Calculated properties

La$_{3}$Ga$_{3}$Al in P$\bar{1}$, triclinic, gadolinium-on-lanthanum substitution ($\mathrm{Gd_{La}}$) (next to 4 Al and 7 Ga), 1 of 12 replaced | HISS | near-Fermi-level density of states (DOS, window half-width ≈ 0.4 eV): 0.384 states/eV per atom | spin polarization P close to the Fermi level: 6.36 % | total spin magnetic moment of the cell: 8.597 Bohr magnetons | maximum local spin moment: 7.244 Bohr magnetons
IrNi$_{3}$Ge$_{2}$ in Pmc2$_{1}$, orthorhombic, aluminum-on-germanium substitution ($\mathrm{Al_{Ge}}$) (next to 4 Ir and 5 Ni), 1 of 8 replaced | DFT (PBEsol) | near-Fermi-level density of states (DOS, window half-width ≈ 0.4 eV): 0.490 states/eV per atom
LaPdZnGe$_{2}$ in I$\bar{4}$m2, tetragonal, indium-on-zinc substitution ($\mathrm{In_{Zn}}$), 1 of 5 replaced | hybrid DFT (HSE06) | near-Fermi-level density of states (DOS, window half-width ≈ 0.4 eV): 0.181 states/eV per atom
A15 Nb$_{3}$Si, palladium-on-niobium substitution ($\mathrm{Pd_{Nb}}$), 1 of 24 replaced | hybrid DFT (HSE06) | near-Fermi-level density of states (DOS, window half-width ≈ 0.4 eV): 0.678 states/eV per atom
D022 vanadium trialuminide, hafnium-on-aluminum substitution ($\mathrm{Hf_{Al}}$) (site 2 of 2), 1 of 27 replaced | optB88-vdW | near-Fermi-level density of states (DOS, window half-width ≈ 0.4 eV): 0.365 states/eV per atom
Sb$_{2}$AsS$_{2}$ in C2/m, monoclinic, ruthenium-on-sulfur substitution ($\mathrm{Ru_{S}}$) (3-fold site), 1 of 12 replaced | rVV10 | near-Fermi-level density of states (DOS, window half-width ≈ 0.4 eV): 0.227 states/eV per atom
LaAu2Ge2 in I4/mmm | HSE03 | near-Fermi-level density of states (DOS, window half-width ≈ 0.4 eV): 0.239 states/eV per atom
Y$_{3}$Al$_{4}$Ge$_{2}$ in P31m, trigonal | DFT (r2SCAN) | near-Fermi-level density of states (DOS, window half-width ≈ 0.4 eV): 0.387 states/eV per atom
Sc$_{3}$Co$_{2}$Zn$_{3}$ in P$\bar{6}$2m, hexagonal | DFT (PBEsol) | near-Fermi-level density of states (DOS, window half-width ≈ 0.4 eV): 0.796 states/eV per atom
Ti$_{3}$WAl$_{2}$C$_{2}$ in P3m1, trigonal | AM05 | near-Fermi-level density of states (DOS, window half-width ≈ 0.4 eV): 0.388 states/eV per atom
Sr$_{4}$SbTe$_{3}$ in Pm$\bar{3}$m, cubic | HSE12s | near-Fermi-level density of states (DOS, window half-width ≈ 0.4 eV): 0.506 states/eV per atom
V2Pd in Fd-3m, Cd substituting for Pd, 1 in 8 | DFT (r2SCAN) | near-Fermi-level density of states (DOS, window half-width ≈ 0.4 eV): 0.893 states/eV per atom
Ba2V2O5 in P4/mmm, Ti substituting for V, 1 in 8 | DFT (PBEsol) (remark: doubtful: the cell isn't fully relaxed) | near-Fermi-level density of states (DOS, window half-width ≈ 0.4 eV): 0.443 states/eV per atom | spin polarization P close to the Fermi level: 2.38 % | total spin magnetic moment of the cell: 0.185 Bohr magnetons | maximum local spin moment: 1.000 Bohr magnetons
La$_{3}$BiO in R$\bar{3}$m, rhombohedral | optPBE-vdW | near-Fermi-level density of states (DOS, window half-width ≈ 0.4 eV): 1.122 states/eV per atom
6R-tantalum(IV) selenide, germanium-on-selenium substitution ($\mathrm{Ge_{Se}}$) (site 1 of 4), 1 of 16 replaced | rVV10 (remark: doubtful: the cells may differ in a second way, such as a distortion that only some of them made, so their differences needn't come from the stated change) | near-Fermi-level density of states (DOS, window half-width ≈ 0.4 eV): 0.577 states/eV per atom
Ca$_{2}$Pt$_{4}$AgGa$_{3}$ in P$\bar{4}$m2, tetragonal | BLYP | near-Fermi-level density of states (DOS, window half-width ≈ 0.4 eV): 0.371 states/eV per atom
AgAl$_{5}$ in P3m1, trigonal, germanium-on-aluminum substitution ($\mathrm{Ge_{Al}}$) (site 6 of 10), 1 of 40 replaced | DFT (r2SCAN) | near-Fermi-level density of states (DOS, window half-width ≈ 0.4 eV): 0.349 states/eV per atom
Sc$_{3}$TaNb$_{2}$C$_{6}$ in C2/m, monoclinic, neutral carbon vacancy ($\mathrm{V_{C}}$) (site 2 of 2), supercell of 36 atoms | DFT-LDA | near-Fermi-level density of states (DOS, window half-width ≈ 0.4 eV): 0.234 states/eV per atom
Mo$_{3}$Al$_{8}$ in C2/m, monoclinic, gold-on-aluminum substitution ($\mathrm{Au_{Al}}$) (site 4 of 4), 1 of 24 replaced | WC | near-Fermi-level density of states (DOS, window half-width ≈ 0.4 eV): 0.347 states/eV per atom
Sc$_{4}$Ru$_{7}$Ge$_{6}$ in Im$\bar{3}$m, cubic, iridium-on-ruthenium substitution ($\mathrm{Ir_{Ru}}$) (6-fold site), 1 of 14 replaced | hybrid DFT (HSE06) | near-Fermi-level density of states (DOS, window half-width ≈ 0.4 eV): 0.488 states/eV per atom
KEuSiS$_{4}$ in P2$_{1}$/m, monoclinic, neutral sulfur vacancy ($\mathrm{V_{S}}$) (site 1 of 3), supercell of 28 atoms | DFT (PBEsol) | near-Fermi-level density of states (DOS, window half-width ≈ 0.4 eV): 1.216 states/eV per atom | spin polarization P close to the Fermi level: 95.93 % | total spin magnetic moment of the cell: 26 Bohr magnetons | maximum local spin moment: 6.580 Bohr magnetons
Ta$_{3}$WTi$_{2}$C$_{6}$ in P$\bar{1}$, triclinic, neutral titanium vacancy ($\mathrm{V_{Ti}}$), supercell of 24 atoms | hybrid DFT (HSE06) | near-Fermi-level density of states (DOS, window half-width ≈ 0.4 eV): 0.219 states/eV per atom
Ir$_{5}$ZnAl$_{4}$ in P4/mmm, tetragonal, gallium-on-aluminum substitution ($\mathrm{Ga_{Al}}$) (8-fold site), 1 of 16 replaced | DFT (PBEsol) | near-Fermi-level density of states (DOS, window half-width ≈ 0.4 eV): 0.166 states/eV per atom
Ba2Ag4BiAs3 in P-4m2, neutral Bi-on-As antisite (5-fold site), 30-atom cell | hybrid DFT (HSE06) | near-Fermi-level density of states (DOS, window half-width ≈ 0.4 eV): 0.234 states/eV per atom
Fe8Pt4NiPd in Amm2 | DFT (r2SCAN) | near-Fermi-level density of states (DOS, window half-width ≈ 0.4 eV): 0.684 states/eV per atom | spin polarization P close to the Fermi level: -38.20 % | maximum local spin moment: 3.018 Bohr magnetons
InAl$_{2}$N$_{2}$As in Cm, monoclinic | DFT (PBEsol) | near-Fermi-level density of states (DOS, window half-width ≈ 0.4 eV): 0.067 states/eV per atom
Ta$_{6}$NbMo in Cmmm, orthorhombic, chromium-on-molybdenum substitution ($\mathrm{Cr_{Mo}}$), 1 of 4 replaced | hybrid DFT (HSE06) | near-Fermi-level density of states (DOS, window half-width ≈ 0.4 eV): 1.007 states/eV per atom
Co$_{21}$Ga$_{2}$B$_{6}$ in Fm$\bar{3}$m, cubic, iridium-on-cobalt substitution ($\mathrm{Ir_{Co}}$) (next to 2 B), 1 of 21 replaced | DFT (r2SCAN) | near-Fermi-level density of states (DOS, window half-width ≈ 0.4 eV): 0.919 states/eV per atom | spin polarization P close to the Fermi level: -61.04 % | maximum local spin moment: 1.952 Bohr magnetons
Mo10B4AsP in I422 | DFT (PBEsol) | near-Fermi-level density of states (DOS, window half-width ≈ 0.4 eV): 0.662 states/eV per atom | shear modulus (VRH average): 122.8 GPa | Young's modulus E in the Hill approximation: 322.7 GPa | Γ-point frequency of the computational cell's topmost phonon branch: 602.3 cm-1 | mixing energy relative to Mo$_{5}$B$_{2}$P and Mo$_{5}$B$_{2}$As in the I4/mcm structure: 1.147 meV per atom | ν$_{VRH}$: 0.314
Heusler MgPd$_{2}$Sb, bismuth-on-antimony substitution ($\mathrm{Bi_{Sb}}$), 1 of 8 replaced | HLE17 | near-Fermi-level density of states (DOS, window half-width ≈ 0.4 eV): 0.293 states/eV per atom
CuGePSe in R3m, rhombohedral, antimony-on-selenium substitution ($\mathrm{Sb_{Se}}$), 1 of 13 replaced | DFT-LDA | near-Fermi-level density of states (DOS, window half-width ≈ 0.4 eV): 0.249 states/eV per atom
YOs$_{2}$Si$_{2}$ in I4/mmm, tetragonal, neutral silicon vacancy ($\mathrm{V_{Si}}$), supercell of 25 atoms | BEEF-vdW | near-Fermi-level density of states (DOS, window half-width ≈ 0.4 eV): 0.614 states/eV per atom